{"formula": "Sr4GaNbO8", "sg": "P21/c", "xc": "DFT-r2SCAN", "density of states effective mass for electrons [m_e]": 5.9, "300 K effective density of conduction-band states N_C [cm^-3]": 3.6e+20, "energy difference between the first and second conduction bands [eV]": 0.00, "hole effective mass m_h* [m_e]": 8.1, "hole density-of-states effective mass [m_e]": 6.9, "effective density of states for holes at room temperature [cm^-3]": 4.6e+20}
{"formula": "rubidium tetrachlorocuprate(II)", "sg": "Cmce", "xc": "r2SCAN+rVV10", "density of states effective mass for electrons [m_e]": 5.5, "300 K effective density of conduction-band states N_C [cm^-3]": 3.2e+20, "splitting between the lowest CB and the next like-spin CB [eV]": 0.00, "E_CBM(opposite spin) − E_CBM [eV]": 3.53, "hole effective mass m_h* [m_e]": 0.99, "hole density-of-states effective mass [m_e]": 1.3}
{"formula": "C24H26N2O18", "sg": "P-1", "xc": "r2SCAN+rVV10", "density of states effective mass for electrons [m_e]": 6.6, "300 K effective density of conduction-band states N_C [cm^-3]": 4.3e+20, "energy difference between the first and second conduction bands [eV]": 0.06, "hole density-of-states effective mass [m_e]": 20, "effective density of states for holes at room temperature [cm^-3]": 2.3e+21, "E(VB) − E(VB−1) [eV]": 0.12}
{"formula": "GaAgCa2F8", "sg": "Cmmm", "xc": "DFT-r2SCAN", "density of states effective mass for electrons [m_e]": 0.62, "300 K effective density of conduction-band states N_C [cm^-3]": 1.2e+19, "energy difference between the first and second conduction bands [eV]": 2.84, "hole effective mass m_h* [m_e]": 4.1, "hole density-of-states effective mass [m_e]": 10, "effective density of states for holes at room temperature [cm^-3]": 7.9e+20}
{"formula": "SnMn3Br8", "sg": "R-3m", "xc": "r2SCAN+U+rVV10", "density of states effective mass for electrons [m_e]": 5.8, "300 K effective density of conduction-band states N_C [cm^-3]": 3.5e+20, "splitting between the lowest CB and the next like-spin CB [eV]": 0.00, "hole effective mass m_h* [m_e]": 2.0, "hole density-of-states effective mass [m_e]": 6.2, "effective density of states for holes at room temperature [cm^-3]": 3.9e+20}
{"formula": "ThBaRb2Se4", "sg": "P2/m", "xc": "r2SCAN+rVV10", "density of states effective mass for electrons [m_e]": 0.89, "300 K effective density of conduction-band states N_C [cm^-3]": 2.1e+19, "energy difference between the first and second conduction bands [eV]": 0.77, "hole effective mass m_h* [m_e]": 1.1, "hole density-of-states effective mass [m_e]": 1.6, "effective density of states for holes at room temperature [cm^-3]": 5.3e+19}
{"formula": "SnSc3Cs3S8", "sg": "R-3m", "xc": "r2SCAN+rVV10", "density of states effective mass for electrons [m_e]": 0.44, "300 K effective density of conduction-band states N_C [cm^-3]": 7.3e+18, "energy difference between the first and second conduction bands [eV]": 1.45, "hole effective mass m_h* [m_e]": 0.90, "hole density-of-states effective mass [m_e]": 2.1, "effective density of states for holes at room temperature [cm^-3]": 7.4e+19}
{"formula": "Ni2TlS3", "sg": "R-3m", "xc": "DFT-r2SCAN", "density of states effective mass for electrons [m_e]": 1.1, "300 K effective density of conduction-band states N_C [cm^-3]": 2.9e+19, "energy difference between the first and second conduction bands [eV]": 0.22, "hole effective mass m_h* [m_e]": 2.2, "hole density-of-states effective mass [m_e]": 11, "effective density of states for holes at room temperature [cm^-3]": 8.6e+20}
{"formula": "TmSm2Na3Se6", "sg": "C2/m", "xc": "r2SCAN+rVV10", "density of states effective mass for electrons [m_e]": 1.3, "300 K effective density of conduction-band states N_C [cm^-3]": 3.7e+19, "energy difference between the first and second conduction bands [eV]": 0.37, "hole effective mass m_h* [m_e]": 0.85, "hole density-of-states effective mass [m_e]": 1.6, "effective density of states for holes at room temperature [cm^-3]": 4.9e+19}
{"formula": "C6H4F2", "sg": "P21/c", "xc": "r2SCAN+rVV10", "density of states effective mass for electrons [m_e]": 5.7, "300 K effective density of conduction-band states N_C [cm^-3]": 3.4e+20, "energy difference between the first and second conduction bands [eV]": 0.00, "hole effective mass m_h* [m_e]": 2.7, "hole density-of-states effective mass [m_e]": 5.3, "effective density of states for holes at room temperature [cm^-3]": 3.1e+20}
{"formula": "Np2MnCs2S6", "sg": "C2/m", "xc": "r2SCAN+rVV10", "density of states effective mass for electrons [m_e]": 19, "300 K effective density of conduction-band states N_C [cm^-3]": 2.1e+21, "splitting between the lowest CB and the next like-spin CB [eV]": 0.00, "hole effective mass m_h* [m_e]": 21, "hole density-of-states effective mass [m_e]": 8.4, "effective density of states for holes at room temperature [cm^-3]": 6.1e+20}
{"formula": "NpNaK2Cl6", "sg": "P2_1/c", "xc": "r2SCAN+rVV10", "density of states effective mass for electrons [m_e]": 20, "300 K effective density of conduction-band states N_C [cm^-3]": 2.2e+21, "splitting between the lowest CB and the next like-spin CB [eV]": 0.00, "E_CBM(opposite spin) − E_CBM [eV]": 0.77, "hole density-of-states effective mass [m_e]": 18, "effective density of states for holes at room temperature [cm^-3]": 1.9e+21}
{"formula": "potassium trichloronickelate(II)", "sg": "P6_3cm", "xc": "r2SCAN+U", "density of states effective mass for electrons [m_e]": 24, "300 K effective density of conduction-band states N_C [cm^-3]": 3e+21, "splitting between the lowest CB and the next like-spin CB [eV]": 0.00, "hole effective mass m_h* [m_e]": 8.7, "hole density-of-states effective mass [m_e]": 10, "effective density of states for holes at room temperature [cm^-3]": 8.4e+20}
{"formula": "CuFe2Ti3P6O24", "sg": "P1", "xc": "r2SCAN+U", "density of states effective mass for electrons [m_e]": 8.0, "300 K effective density of conduction-band states N_C [cm^-3]": 5.6e+20, "splitting between the lowest CB and the next like-spin CB [eV]": 0.38, "E_CBM(opposite spin) − E_CBM [eV]": 0.40, "hole density-of-states effective mass [m_e]": 12, "effective density of states for holes at room temperature [cm^-3]": 1.1e+21}
{"formula": "KRb3Cl4", "sg": "Pm-3m", "xc": "r2SCAN+rVV10", "density of states effective mass for electrons [m_e]": 0.43, "300 K effective density of conduction-band states N_C [cm^-3]": 7.2e+18, "energy difference between the first and second conduction bands [eV]": 1.00, "hole effective mass m_h* [m_e]": 3.5, "hole density-of-states effective mass [m_e]": 9.3, "effective density of states for holes at room temperature [cm^-3]": 7.1e+20}
{"formula": "gamma-trilithium phosphate", "xc": "DFT-r2SCAN", "density of states effective mass for electrons [m_e]": 0.63, "300 K effective density of conduction-band states N_C [cm^-3]": 1.3e+19, "energy difference between the first and second conduction bands [eV]": 1.08, "hole effective mass m_h* [m_e]": 7.2, "hole density-of-states effective mass [m_e]": 17, "effective density of states for holes at room temperature [cm^-3]": 1.7e+21}
{"formula": "Tl2Li2GeTe4", "sg": "Fmm2", "xc": "r2SCAN+rVV10", "density of states effective mass for electrons [m_e]": 0.60, "300 K effective density of conduction-band states N_C [cm^-3]": 1.2e+19, "energy difference between the first and second conduction bands [eV]": 0.58, "hole effective mass m_h* [m_e]": 0.51, "hole density-of-states effective mass [m_e]": 0.74, "effective density of states for holes at room temperature [cm^-3]": 1.6e+19}
{"formula": "Tc2NiO8", "sg": "C2/m", "xc": "r2SCAN+U+rVV10", "density of states effective mass for electrons [m_e]": 9.7, "300 K effective density of conduction-band states N_C [cm^-3]": 7.6e+20, "splitting between the lowest CB and the next like-spin CB [eV]": 0.01, "hole effective mass m_h* [m_e]": 4.3, "hole density-of-states effective mass [m_e]": 6.6, "effective density of states for holes at room temperature [cm^-3]": 4.2e+20}
{"formula": "Hf15SiO32", "sg": "P1", "xc": "DFT-r2SCAN", "density of states effective mass for electrons [m_e]": 3.0, "300 K effective density of conduction-band states N_C [cm^-3]": 1.3e+20, "energy difference between the first and second conduction bands [eV]": 0.04, "hole effective mass m_h* [m_e]": 5.3, "hole density-of-states effective mass [m_e]": 5.6, "effective density of states for holes at room temperature [cm^-3]": 3.3e+20}
{"formula": "C32H30S2", "sg": "P-1", "xc": "r2SCAN+rVV10", "density of states effective mass for electrons [m_e]": 5.6, "300 K effective density of conduction-band states N_C [cm^-3]": 3.3e+20, "energy difference between the first and second conduction bands [eV]": 1.06, "hole effective mass m_h* [m_e]": 6.4, "hole density-of-states effective mass [m_e]": 7.2, "effective density of states for holes at room temperature [cm^-3]": 4.9e+20}
{"formula": "Ga3O3N", "sg": "P1", "xc": "DFT-r2SCAN", "density of states effective mass for electrons [m_e]": 0.27, "300 K effective density of conduction-band states N_C [cm^-3]": 3.5e+18, "energy difference between the first and second conduction bands [eV]": 2.66, "hole effective mass m_h* [m_e]": 19, "hole density-of-states effective mass [m_e]": 14, "effective density of states for holes at room temperature [cm^-3]": 1.3e+21}
{"formula": "Li2SH2Se", "sg": "Pmc2_1", "xc": "DFT-r2SCAN", "density of states effective mass for electrons [m_e]": 0.64, "300 K effective density of conduction-band states N_C [cm^-3]": 1.3e+19, "energy difference between the first and second conduction bands [eV]": 0.41, "hole effective mass m_h* [m_e]": 1.0, "hole density-of-states effective mass [m_e]": 1.2, "effective density of states for holes at room temperature [cm^-3]": 3.2e+19}
{"formula": "C12H18Cl3NO2Si2Ti", "sg": "P-1", "xc": "r2SCAN+rVV10", "density of states effective mass for electrons [m_e]": 16, "300 K effective density of conduction-band states N_C [cm^-3]": 1.7e+21, "energy difference between the first and second conduction bands [eV]": 0.02, "hole effective mass m_h* [m_e]": 27, "hole density-of-states effective mass [m_e]": 11, "effective density of states for holes at room temperature [cm^-3]": 8.8e+20}
{"formula": "half-Heusler FeTaSb", "sg": "F-43m", "xc": "DFT-r2SCAN", "density of states effective mass for electrons [m_e]": 0.80, "300 K effective density of conduction-band states N_C [cm^-3]": 1.8e+19, "energy difference between the first and second conduction bands [eV]": 0.27, "hole effective mass m_h* [m_e]": 0.99, "hole density-of-states effective mass [m_e]": 4.0, "effective density of states for holes at room temperature [cm^-3]": 2e+20}
{"formula": "AuGaCr4S8", "sg": "F-43m", "xc": "DFT-r2SCAN", "density of states effective mass for electrons [m_e]": 0.45, "300 K effective density of conduction-band states N_C [cm^-3]": 7.7e+18, "splitting between the lowest CB and the next like-spin CB [eV]": 0.46, "hole effective mass m_h* [m_e]": 2.7, "hole density-of-states effective mass [m_e]": 5.7, "effective density of states for holes at room temperature [cm^-3]": 3.4e+20}
{"formula": "PtNa2O3", "sg": "Fddd", "xc": "DFT-r2SCAN", "density of states effective mass for electrons [m_e]": 3.1, "300 K effective density of conduction-band states N_C [cm^-3]": 1.4e+20, "energy difference between the first and second conduction bands [eV]": 0.10, "hole effective mass m_h* [m_e]": 2.4, "hole density-of-states effective mass [m_e]": 2.5, "effective density of states for holes at room temperature [cm^-3]": 1e+20}
{"formula": "GdSeF", "sg": "P4/nmm", "xc": "DFT-r2SCAN", "density of states effective mass for electrons [m_e]": 0.54, "300 K effective density of conduction-band states N_C [cm^-3]": 1e+19, "splitting between the lowest CB and the next like-spin CB [eV]": 0.57, "hole effective mass m_h* [m_e]": 0.63, "hole density-of-states effective mass [m_e]": 1.5, "effective density of states for holes at room temperature [cm^-3]": 4.6e+19}
{"formula": "Ba3Te4O11", "sg": "P-1", "xc": "DFT-r2SCAN", "density of states effective mass for electrons [m_e]": 3.5, "300 K effective density of conduction-band states N_C [cm^-3]": 1.7e+20, "energy difference between the first and second conduction bands [eV]": 0.18, "hole effective mass m_h* [m_e]": 10, "hole density-of-states effective mass [m_e]": 11, "effective density of states for holes at room temperature [cm^-3]": 8.6e+20}
{"formula": "Cr2Sr2O7", "sg": "C2/m", "xc": "r2SCAN+U", "density of states effective mass for electrons [m_e]": 5.4, "300 K effective density of conduction-band states N_C [cm^-3]": 3.1e+20, "splitting between the lowest CB and the next like-spin CB [eV]": 0.09, "hole effective mass m_h* [m_e]": 34, "hole density-of-states effective mass [m_e]": 20, "effective density of states for holes at room temperature [cm^-3]": 2.2e+21}
{"formula": "C26H24N2NiO2S4", "sg": "P-1", "xc": "r2SCAN+rVV10", "density of states effective mass for electrons [m_e]": 16, "300 K effective density of conduction-band states N_C [cm^-3]": 1.6e+21, "energy difference between the first and second conduction bands [eV]": 0.15, "hole effective mass m_h* [m_e]": 6.4, "hole density-of-states effective mass [m_e]": 5.2, "effective density of states for holes at room temperature [cm^-3]": 3e+20}
{"formula": "Mn2PbCsCl8", "sg": "P-3", "xc": "r2SCAN+U+rVV10", "density of states effective mass for electrons [m_e]": 0.94, "300 K effective density of conduction-band states N_C [cm^-3]": 2.3e+19, "splitting between the lowest CB and the next like-spin CB [eV]": 4.67, "E_CBM(opposite spin) − E_CBM [eV]": 4.00, "hole effective mass m_h* [m_e]": 6.3, "hole density-of-states effective mass [m_e]": 5.9}
{"formula": "Sr4GeAs4", "sg": "P-43n", "xc": "r2SCAN+rVV10", "density of states effective mass for electrons [m_e]": 1.7, "300 K effective density of conduction-band states N_C [cm^-3]": 5.8e+19, "energy difference between the first and second conduction bands [eV]": 0.00, "hole effective mass m_h* [m_e]": 0.88, "hole density-of-states effective mass [m_e]": 1.7, "effective density of states for holes at room temperature [cm^-3]": 5.5e+19}